Computed values

## reaction Ru(cymene)(chd)* → Ru(cyclo[C(C(CH3)2)CHCHC(CH3)CHCH])(chd)* + H* on Ru(10-11), chd: 1,3-cyclohexadiene, cymene: p-cymene
r2SCAN+rVV10//rev-vdW-DF2 results
remark: this method puts whole depositions too far uphill
reaction energy (each species adsorbed separately): -3.44 eV

## SiH₂OH* → SiH₂* + OH* on Mo(111)
optB88-vdW//rev-vdW-DF2 results
remark: not checked against measurements
reaction energy (each species adsorbed separately): -0.13 eV